With revTPSS, we obtain for an O interstitial defect in CrB-type ScSi an E$_{bind}$ (single O interstitial) of 3.54 eV, a ΔV on adding one O atom of 5.5 Å³ and a net cell magnetic moment change ΔM for one added O atom of 0.00 μB.
With r²SCAN+rVV10, we obtain for an O interstitial defect in tetragonal Ir2 Rb1 Sb2 (I4/mmm) an E$_{bind}$ (single O interstitial) of 2.12 eV, a ΔV on adding one O atom of 16.7 Å³ and a net cell magnetic moment change ΔM for one added O atom of 0.00 μB.